Calculated properties

Experiment gives BaSnO3 (Pm-3m) an electronic permittivity of 3.39 (cubic perovskite, single crystal, melt-grown, ellipsometry). According to r²SCAN, cubic BaSnO3 [Pm-3m] has an electronic permittivity by r2SCAN of 4.35. According to r²SCAN, PbCdF<sub>6</sub> [No. 148] has an electronic permittivity by r2SCAN of 2.52. At the r²SCAN level, In<sub>4</sub>SeS<sub>3</sub> [No. 160] shows an electronic permittivity by r2SCAN of 6.48. At the r²SCAN level, Tl<sub>5</sub>VO<sub>5</sub> [No. 82] shows an electronic permittivity by r2SCAN of 6.02.